Simulation summary

The reaction Ru(dmbd)(CO)3 → Ru(dmbd)(CO)2* + CO* (Ru(dmbd)(CO)3 = tricarbonyl(2,3-dimethylbutadiene)ruthenium) at a full inhibitor layer of bis(dimethylamino)dimethylsilane (bound by SiMe2(NMe2)2 → SiC6H17N2* + ½ H2; 1.9 per nm²) on bare Ru(0001) surface (1.57 nm² cell) was studied in rev-vdW-DF2//r²SCAN+rVV10 (remark: not checked against measurements; the inhibitors move aside, over an unknown barrier; the top may be a constrained point on the way into the layer), where its transition-state energy (relative to the separated reactants) equals 0.97 eV.
The reaction O-H* + MoO2Cl2 → O-MoO2Cl* + HCl at a full inhibitor layer of iodoethane (bound by EtI + H* → C2H5* + HI; 4.5 per nm²) on amorphous Al2O3 film surface with an areal OH density of 7.2/nm² (1.11 nm² cell) was studied in ωB97M-V//r²SCAN+rVV10 (remark: not checked against measurements; a higher saddle may lie on the way; an unconfirmed saddle; one patch of a glass that a learned potential made; the slab has a lower form), where its transition-state energy (relative to the separated reactants) equals -0.52 eV and its activation barrier (from the adsorbed state) equals 0.55 eV.
Within optB88-vdW//r²SCAN+rVV10, the reaction O-H* + Ru(chd)(CO)3 → O-Ru(CO)3(chd·H)* (Ru(chd)(CO)3 = tricarbonyl(1,3-cyclohexadiene)ruthenium) at a full inhibitor layer of acetic acid (bound by AcOH + OH* → C2H3O2* + H2O; 3.4 per nm²) on amorphous SiO2 film surface with an areal OH density of 4.1/nm² (1.45 nm² cell) (remark: not checked against measurements; one patch of a glass that a learned potential made; the slab has a lower form) is found to have a transition-state energy (relative to the separated reactants) of 2.15 eV, an activation barrier (from the adsorbed state) of 3.09 eV, a shift of the transition-state energy by the inhibitor (inhibited less uninhibited surface, each at its best site) of 2.50 eV and a reaction energy (from the separated reactants to the adsorbed products) of 1.01 eV.
The reaction SiH2I2 → SiH2I* + I* on amorphous Si3N4 with 4.3×10¹⁴ cm⁻² NH2 and 4.3×10¹⁴ cm⁻² NH (1.16 nm² cell) was studied in ωB97M-V//r²SCAN+rVV10 (remark: r2SCAN+rVV10 missed its lab check on barriers; its edge-sharing tetrahedra may be unusually reactive; one patch of a glass that a learned potential made; the slab has a lower form), where its transition-state energy (relative to the separated reactants) equals -0.15 eV.